Calculated properties

formula	symmetry	system	functional	remark	result
zirconium titanate	P$\bar{4}$2$_1$m, #113	+1% uniaxial strain parallel to [001]	LDA	doubtful	average electron effective mass 1.14 mₑ
Cd$_2$PtPd$_2$Se$_8$	C2/m, #12	-	r2SCAN	-	theoretical density 6.875 g/cm3; mean nearest-neighbour (NN) spacing 2.536 Å; lattice parameter a 12.42 Å; unit cell dimension b 7.595 Å; cell parameter along the c axis 6.634 Å; lattice parameter β (conventional cell) 102.5 °
chromous sulfide	P6$_3$/mmc, #194	+2.4% biaxial (0001) strain at constant perpendicular cell length	WC	-	calculated energy gap 0.00 eV
Co$_6$IrTa	P4/mmm, #123	-	r2SCAN	-	density of electronic states g(E) within roughly 0.2 eV on either side of the Fermi level 0.795 states/eV per atom; spin polarisation in the vicinity of the Fermi level -67.57 %; largest atomic spin magnetic moment 1.837 μB